Computed values

[DFT-PBEsol] GaIn6P2As5 (space group No. 8), V_In[0] (site 4 of 6), 42-atom cell (remark: doubtful: the moment doesn't fit the electron count, so bands are partly filled on this k-mesh): calculated gap between filled and empty levels = 0.000 eV
[DFT-HSE06] GeSSe, neutral Ge vacancy in a sheet, under -1% of biaxial strain in its plane, 36-atom cell (remark: doubtful: the step to a band edge, which was taken from another method's bands, may not hold here): calculated gap between filled and empty levels = 0.000 eV
[DFT-PBE] B20 CoSi, Mn_Co, 1 in 16 (remark: doubtful: the moment doesn't fit the electron count, so bands are partly filled on this k-mesh): calculated gap between filled and empty levels = 0.000 eV
[DFT-HSE06] wurtzite MgO (space group P63mc), N substituting for O, 6.25% N: calculated gap between filled and empty levels = 2.609 eV, net spin moment of the cell = 1 μB, largest spin moment on one atom = 0.538 μB
[DFT-PBEsol] NbP (space group No. 109), V_Nb[0], under +1% of biaxial strain in the (001) plane, 36-atom cell: calculated gap between filled and empty levels = 0.000 eV
[DFT-PBE] Al2Sc2YN5 (space group No. 160), C_N (site 5 of 5), 20% C: calculated gap between filled and empty levels = 0.000 eV
[HSE06+D4] ZnCdMg2O4 (space group No. 156), Zn_i[0], 32-atom cell: calculated gap between filled and empty levels = 1.002 eV
[DFT-PBEsol] HgZnSSe (space group No. 160), Ag_Zn, 14.3% Ag: calculated gap between filled and empty levels = 0.000 eV
[DFT-HSE06] MgZnO2 (space group P3m1), Ni substituting for Zn, 1 in 9: calculated gap between filled and empty levels = 2.152 eV, net spin moment of the cell = 2 μB, largest spin moment on one atom = 1.716 μB
[MS2] GeSe, Al_Ge in a sheet, 25% Al: calculated gap between filled and empty levels = 0.000 eV
[HSE06@PBE] LiIO3 (space group P63), N substituting for O, 5.56% N: calculated gap between filled and empty levels = 2.123 eV, net spin moment of the cell = 1 μB, largest spin moment on one atom = 0.286 μB
[DFT-r2SCAN] C, P_C in a sheet, 1.39% P: calculated gap between filled and empty levels = 0.000 eV
[r²SCAN+rVV10] SnSb2Te4 (space group R-3m), Br substituting for Te (6-fold site), 1 in 16: calculated gap between filled and empty levels = 0.000 eV
[PBE0@PBE] α-Si3N4, C_N (site 4 of 4), 1 in 16: calculated gap between filled and empty levels = 3.280 eV, largest spin moment on one atom = 0.230 μB
[PBE+D3(BJ)] BiSbSeTe2 (space group No. 10): calculated gap between filled and empty levels = 0.106 eV
[GFN1-xTB (tight binding)] TiSSe, Se_S[0] in a sheet, 36-atom cell: calculated gap between filled and empty levels = 0.062 eV
[DFT-PBEsol] Pt2GeCO2 (space group No. 7), F_O (3-fold site), 1 in 8: calculated gap between filled and empty levels = 0.000 eV
[rSCAN] InF3 (space group No. 167), Pb_In, 1 in 8: calculated gap between filled and empty levels = 0.457 eV
[DFT-PBEsol] Zn4KAs3 (space group No. 123), V_K[0], 32-atom cell: calculated gap between filled and empty levels = 0.000 eV
[BLYP] BiMn3O8 (space group No. 166), F_O (next to 3 Mn), 1 in 16 (remark: doubtful: the moment doesn't fit the electron count, so bands are partly filled on this k-mesh): calculated gap between filled and empty levels = 0.000 eV
[PBEsol+D3] Al3Ga2AsSb4 (space group No. 8), V_Sb[0] (site 2 of 4), 30-atom cell: calculated gap between filled and empty levels = 0.000 eV
[DFT-PBEsol] SnCs2I6 (space group No. 225), Ta_Sn, 1 in 4: calculated gap between filled and empty levels = 0.000 eV
[GLLB-SC] ordered Ge0.5Si2.5N4 (space group No. 6), Si_i[0], 28-atom cell: calculated gap between filled and empty levels = 1.961 eV
[revPBE] TiSiC2 (space group No. 156), Bi_Si (site 1 of 3), 16.7% Bi (remark: doubtful: the moment doesn't fit the electron count, so bands are partly filled on this k-mesh): calculated gap between filled and empty levels = 0.000 eV